Computed values

The reaction HfI4 → HfI3* + I* at a full inhibitor layer of ethanol (bound by EtOH → C2H5O* + ½ H2; 5.7 per nm²) on bare Ru(0001) (1.57 nm² cell, gas at 10 Pa) was studied in transition-state theory on optB88-vdW//r2SCAN+rVV10 (remark: not checked against measurements; from a constrained structure, not a true saddle; includes a rearrangement of the surface; other bonds change too; the inhibitors move aside, over an unknown barrier; the top may be a constrained point on the way into the layer; with estimated vibrations), where its Arrhenius activation energy at 250 °C, relative to the adsorbed state equals 1.28 eV, its log10(k/s⁻¹) from the adsorbed state at 250 °C equals 1.0 and its log10 of the reaction probability at 250 °C equals -11.0. The reaction WF6 → WF5* + F* at a full inhibitor layer of acetic acid (bound by AcOH + NH2* → C2H3O2* + NH3; 4.3 per nm²), less one molecule per cell, on amorphous Si3N4 with 4.3 NH2 and 4.3 NH per nm² (1.16 nm² cell, gas at 10 Pa) was studied in transition-state theory on HSE06-D3(BJ)//r2SCAN+rVV10 (remark: not checked against measurements; its edge-sharing tetrahedra may be unusually reactive; one patch of a glass that a learned potential made; the slab has a lower form; with estimated vibrations), where its Arrhenius activation energy at 400 °C, relative to the adsorbed state equals 0.68 eV, its log10(k/s⁻¹) from the adsorbed state at 400 °C equals 7.7, its log10 of the backward rate constant (s⁻¹) at 400 °C equals 4.7 and its log10 of the forward turnover frequency in s⁻¹ at 400 °C, neglecting the reverse reaction equals -0.6.